Computed values

[DFT-PBEsol] Cd2 Co6 In1 Sc3 in C2/m, monoclinic (remark: doubtful: the cell and its end members may not have kept one structure): ScCo2In–ScCo2Cd mixing energy (P4/mmm endmembers as reference) = -1.764 meV per atom